First-principles data

Q: What does GGA-PBEsol give for Al1 N2 Sc1 in R-3m, #166?
A: The softest optical mode frequency at q = 0 (negative if unstable) is 167.4 cm-1.

Q: What does MACE-MPA-0+D3(BJ) (machine-learned potential) give for KTiHf2O6 in Amm2?
A: The softest optical mode frequency at q = 0 (negative if unstable) is -72.27 cm-1.

Task: estimate the DFT-LDA result for Nb1 Te2 in P63/mmc, #194.
Answer: softest optical mode frequency at q = 0 (negative if unstable) 33.00 cm-1

Q: What does PET-OMat-S (machine-learned potential) give for Cd1 Hg3 Mg1 S5 in Imm2, #44?
A: The softest optical mode frequency at q = 0 (negative if unstable) is 25.76 cm-1.

Q: What does PBE+D3(BJ) give for Pt1 S2 Se2 Ti1 in P2/m, #10?
A: The softest optical mode frequency at q = 0 (negative if unstable) is -200.3 cm-1.

Q: What does PET-OMat-S (machine-learned potential) give for Ge1 Ru4 Si1 in P-6m2, #187?
A: The softest optical mode frequency at q = 0 (negative if unstable) is -128.8 cm-1.

Task: estimate the GFN1-xTB (tight binding) result for C1 N1 V2 in P4/mmm, #123 ((110) biaxial strain, ε = -2.4%).
Answer: softest optical mode frequency at q = 0 (negative if unstable) 123.5 cm-1

Task: estimate the GGA-PBEsol result for Cu1 O1 Pb1 S1 in Pmmm, #47.
Answer: softest optical mode frequency at q = 0 (negative if unstable) -148.0 cm-1

Q: What does MACE-MPA-0+D3(BJ) (machine-learned potential) give for 2H-WSe2 (+0.8% [1-100] uniaxial strain)?
A: The softest optical mode frequency at q = 0 (negative if unstable) is 21.57 cm-1.

Task: estimate the PET-OMAD-S (machine-learned potential) result for CuSn4As3 in P-6m2.
Answer: softest optical mode frequency at q = 0 (negative if unstable) -58.40 cm-1

Task: estimate the rVV10 result for WMoS3Te in P21/m.
Answer: softest optical mode frequency at q = 0 (negative if unstable) 21.12 cm-1

Task: estimate the GGA-PBE result for Pt1 Si1 Ti1 in Pnma, #62.
Answer: softest optical mode frequency at q = 0 (negative if unstable) 73.90 cm-1

Q: What does SevenNet-l3i5 (machine-learned potential) give for Ge2 O6 Ti1 Zr1 in P4/mmm, #123?
A: The softest optical mode frequency at q = 0 (negative if unstable) is -314.0 cm-1.

Q: What does MACE-MPA-0+D3(BJ) (machine-learned potential) give for Al1 N2 Y1 in P-4m2, #115?
A: The softest optical mode frequency at q = 0 (negative if unstable) is 214.1 cm-1.

Q: What does GGA-PBE give for β-quartz SiO2?
A: The softest optical mode frequency at q = 0 (negative if unstable) is -56.72 cm-1, the average high-frequency dielectric constant is 2.354, the n_avg (long-wavelength limit, mean over directions) is 1.534 and the birefringence (ne − no) is 0.006.
Measurements on SiO2 (P6222) find a refractive index of 1.54 (high (β) quartz, at 589 nm, mean index, high-temperature form) and a size of the birefringence of 0.0066 (β-quartz, at 589 nm). Measurements on SiO2 (amorphous) find an electronic permittivity of 2.13 (293 K, square of refractive index).

Q: What does PET-OMat-S (machine-learned potential) give for Co1 Hf1 Ir2 Si4 in Pm, #6?
A: The softest optical mode frequency at q = 0 (negative if unstable) is 60.65 cm-1.